{"formula": "MgRh6P4", "sg": "P-6m2", "case": "r2SCAN structure", "xc": "HSE06 + Boltzmann transport with a constant mean free path", "remark": "the same calculation in r2SCAN missed its lab check; the mean Hall coefficient's sign depends on the scattering that is assumed", "ordinary weak-field Hall coefficient at 295 K (negative if electron-like) (field along a) [×10⁻¹⁰ m³/C]": -4.73, "ordinary weak-field Hall coefficient at 295 K (negative if electron-like) (field along c) [×10⁻¹⁰ m³/C]": 4.38, "ordinary weak-field Hall coefficient at 295 K (negative if electron-like) (averaged over directions) [×10⁻¹⁰ m³/C]": -1.69}
{"formula": "one C atom on free-standing monolayer h-BN with a divacancy", "xc": "rev-vdW-DF2 on r²SCAN+rVV10 geometries", "remark": "barely checked against measurements", "binding energy (at its deepest site, against the free atom, positive if bound) [eV]": 9.20}
{"formula": "otherwise H-terminated Si(001)-(2×1) with nonrebonded SB steps", "case": "reaction SiH2Cl* + H* → SiH2* + HCl(g) (elimination from an adsorbed fragment; the group's Cl leaves with the other site's H) at two neighbouring atoms of a step's edge (Si-SiH2Cl and Si-H), in-plane supercell area 4.73 nm²", "xc": "HSE06-D3(BJ)//r²SCAN+rVV10 with a CCSD(T) cluster correction", "remark": "not checked against measurements; the path's product lies well above the lowest", "reaction energy (to the adsorbed products, before desorption) [eV]": 3.28}
{"formula": "the gas-phase dissociative ionization e⁻ + tBuNHNH2 → NHtBu⁺ (rearranged) + NH2 + 2 e⁻", "case": "parent molecule: tert-butylhydrazine", "xc": "CCSD(T)//ωB97X-D3(BJ)", "thermochemical threshold energy at 0 K [eV]": 7.71}